Calculated properties

alpha-Al2O3, Zn_Al–H_i, charge +2, spin 1, about C1 symmetry, nucleus: O with 3 Al at 1.88 to 2.00 Å, 2.72 Å from the atom with the most spin | r2SCAN on HSE06 geometries (remark: in a test radical the isotropic part was over 25% off the all-electron value) | ¹⁷O isotropic hyperfine coupling constant: -44.7 MHz | uniaxial hyperfine constant b of the oxygen-17 nucleus (A∥ = a + 2b): -53.4 MHz
ferroelectric orthorhombic HfO2, N_O–N_O, charge +1, spin 1/2, on the O site with 3 Hf at a mean 2.10 Å and the O site with 3 Hf at a mean 2.10 Å, about C1 symmetry, nucleus: O with 4 Hf at 2.11 to 2.25 Å, 3.14 Å from the atom with the most spin | PBEsol on HSE06 geometries (remark: the electron may be partly the host's own) | ¹⁷O isotropic hyperfine coupling constant: -4.16 MHz | uniaxial hyperfine constant b of the oxygen-17 nucleus (A∥ = a + 2b): -1.78 MHz | eQV_zz/h at the ¹⁷O nucleus: -0.88 MHz | spin-up minus spin-down electron count in the atom's Voronoi cell: 0.009 electrons
monoclinic ZrO2, Ge_Zr–F_i, charge 0, spin 1/2, about C1 symmetry, nucleus: O with 3 Zr at 2.06 to 2.14 Å, 2.49 Å from the atom with the most spin | DFT-HSE06 (remark: a lower, rearranged state exists) | ¹⁷O isotropic hyperfine coupling constant: -6.87 MHz | uniaxial hyperfine constant b of the oxygen-17 nucleus (A∥ = a + 2b): -6.17 MHz | eQV_zz/h at the ¹⁷O nucleus: -1.09 MHz | EFG asymmetry parameter η: 0.74 | spin-up minus spin-down electron count in the atom's Voronoi cell: 0.033 electrons | atomic s spin population ρs (PAW sphere): 0.001 electrons